Calculated properties

## MgZnSe2 in P-4m2, interstitial As, an ordered alloy
r2SCAN+rVV10 results
shortest As–Zn separation, defect charge +1: 2.33 Å
shortest As–Zn separation, defect charge 0: 2.35 Å
shortest As–Zn separation, defect charge -1: 2.31 Å